DFT results

GGA-PBEsol gives Ba2FeNbO6 (P4/mmm) (started as Amm2) a density of states within about 0.2 eV of the Fermi level of 0.262 states/eV per atom, a spin polarisation near the Fermi level of -41.13 %, a largest spin moment on one atom of 3.254 μB and an energy relative to the P4/mmm structure of 0.00 meV/atom.
r2SCAN+rVV10 predicts that Ge4O5 (I4/m, no. 87) (remark: doubtful: it includes the strain energy of another functional's geometry) has an energy of formation of -0.87 eV per atom.